Computed values

Q: What does r²SCAN+rVV10 give for the (0001) surface of ScInTe₂ in No. 166?
A: The ionization potential is 3.61 eV.

Q: What does r2SCAN give for the (101̄1) surface of TiS₂ in No. 164?
A: The ionization potential is 6.88 eV.

Q: What does r²SCAN+rVV10 give for the (112̄3) surface of Ca₃V₂O₈ in No. 166?
A: The ionization potential is 6.63 eV.

Task: estimate the r2SCAN result for the (110) surface of γ-TeO₂.
Answer: ionization potential 6.35 eV

Q: What does r2SCAN give for the (010) surface of CaMgAl₂Si₂N₆ in No. 7?
A: The ionization potential is 4.74 eV.

Task: estimate the r²SCAN+rVV10 result for the (110) surface of chalcopyrite LiAlTe₂.
Answer: ionization potential 5.96 eV

Task: estimate the r²SCAN+rVV10 result for the (001) surface of Cs₂AgVTe₄ in No. 70.
Answer: ionization potential 4.25 eV

Q: What does r2SCAN give for the (130) surface of LuHf2ZrN5 in Cmc21?
A: The ionization potential is 3.78 eV.

Task: estimate the r2SCAN result for the (001) surface of scheelite-type LuVO₄ in No. 88.
Answer: ionization potential 7.74 eV

Q: What does r2SCAN give for the (010) surface of Ba₂Sr₄Hf₃O₁₀S₂ in No. 64?
A: The ionization potential is 5.09 eV.

Task: estimate the r²SCAN+rVV10 result for the (101̄) surface of Cu₂Hg₂CdBe₃Al₂Te₁₀ in No. 5.
Answer: ionization potential 5.24 eV

Q: What does r2SCAN give for the (101̄4) surface of RbLaO₂ in No. 166?
A: The ionization potential is 3.48 eV.

Q: What does r2SCAN give for the (110) surface of Hf₂NbO₂N₃ in No. 63?
A: The ionization potential is 5.79 eV.

Task: estimate the r2SCAN result for the (111) surface of NaLi3O2 in Ia-3.
Answer: ionization potential 3.75 eV

Task: estimate the PBEsol result for the (012̄) surface of Ni(NO₃)₂ in No. 2.
Answer: ionization potential 6.66 eV

Task: estimate the r2SCAN result for the (010) surface of Ca₂Ag₂InV₃O₁₂ in No. 9.
Answer: ionization potential 6.18 eV

Task: estimate the r²SCAN+rVV10 result for the (001) surface of CsLaTe₄ in No. 125.
Answer: ionization potential 1.66 eV

Q: What does r2SCAN give for the (10-10) surface of Y3CuSiSe7 in P63?
A: The ionization potential is 5.56 eV.

Q: What does r2SCAN give for the (0001) surface of Na₈HfO₆ in No. 148?
A: The ionization potential is 2.62 eV.

Q: What does r²SCAN+rVV10 give for the (100) surface of NaAgF₄ in No. 140?
A: The ionization potential is 9.04 eV.

Task: estimate the r2SCAN result for the (111) surface of antifluorite Na₂O.
Answer: ionization potential 3.16 eV

Task: estimate the r2SCAN result for the (101̄7) surface of GeSi in No. 166.
Answer: ionization potential 4.74 eV

Q: What does r2SCAN give for the (001) surface of Sc₂TiO₅ in No. 11?
A: The ionization potential is 6.35 eV.

Q: What does r2SCAN give for the (101) surface of Li₂SrCaMgSiN₄ in No. 11?
A: The ionization potential is 2.27 eV.